First-principles data

| compound | symmetry | functional | remark | calculated energy gap [eV] |
|---|---|---|---|---|
| barium rhodium silicide BaRh2Si2 | P2_1/c, No. 14 | hybrid DFT (HSE06) | - | 0.00 |
| Ca2RuSbO6 | P21/c | hybrid DFT (HSE06) | - | 2.26 |
| calcium plutonium telluride Ca4PuTe5 | I4/mmm, No. 139 | hybrid DFT (HSE06) | - | 0.00 |
| Hf-Pd compound Hf2Pd | I4/mmm, No. 139 | DFT (r2SCAN) | - | 0.00 |
| lithium cobalt titanium selenide LiCoTiSe3 | P2_1/m, No. 11 | hybrid DFT (HSE06) | - | 0.80 |
| K2BiIO6 | Fm-3m, No. 225 | hybrid DFT (HSE06) | - | 2.17 |
| magnesium gallium tin arsenide MgGa2SnAs4 | I-42m, No. 121 | hybrid DFT (HSE06) | - | 1.17 |
| CaV4O4(PO4)4 | P-1, No. 2 | hybrid DFT (HSE06) | - | 2.37 |
| manganese uranium chloride MnUCl6 | P-31c, No. 163 | hybrid DFT (HSE06) | - | 3.04 |
| KGeClF2 | P2_1/m, No. 11 | hybrid DFT (HSE06) | - | 4.67 |
| strontium lanthanum tantalum oxide Sr2LaTaO6 | C2/m, No. 12 | hybrid DFT (HSE06) | - | 5.14 |
| BaCuAsSe3 | P21/m | r2SCAN+rVV10 | - | 0.17 |
| Cu-In compound CuIn | Cmcm, No. 63 | DFT (r2SCAN) | - | 0.00 |
| ScTeBr | Pmmn, No. 59 | hybrid DFT (HSE06) | - | 1.25 |
| rubidium thallium mercury fluoride RbTlHg2F8 | P2/m, No. 10 | DFT (r2SCAN) | - | 2.35 |
| cesium europium sulfide CsEuS2 | P6_3/mmc, No. 194 | hybrid DFT (HSE06) | - | 1.09 |
| C16H18N2O | P-1, No. 2 | hybrid DFT (HSE06) | - | 3.75 |
| rubidium palladium gold oxide Rb2PdAuO4 | Amm2, No. 38 | hybrid DFT (HSE06) | - | 1.22 |
| Rb3SrHg2F9 | P-3m1 | DFT (r2SCAN) | - | 2.68 |
| SrLuGe4N7 | P63mc | hybrid DFT (HSE06) | - | 2.95 |
| La2AuGe3 | Fmmm | DFT (r2SCAN) | - | 0.00 |
| potassium promethium terbium selenide K2PmTbSe4 | P2/m, No. 10 | hybrid DFT (HSE06) | 4f levels left out | 2.64 |
| Zr3Nb2Sn3 | P63/mcm | DFT (r2SCAN) | - | 0.00 |
| NiSO4 | P21/m | hybrid DFT (HSE06) | - | 5.13 |